First-principles data

Task: estimate the r²SCAN result for NiCoMnMg₃ (F4̄3m).
Answer: mean atomic volume 15.8 Å³ per atom

Q: What does r²SCAN give for Sn₄CrTi₂ (C2/c)?
A: The mean atomic volume is 20.4 Å³ per atom.

Q: What does r2SCAN+rVV10 give for AuMgAs (Pnma)?
A: The mean atomic volume is 19.0 Å³ per atom.

Q: What does r²SCAN give for Sc2Zr2Ta7C9 (R-3m)?
A: The mean atomic volume is 12.6 Å³ per atom.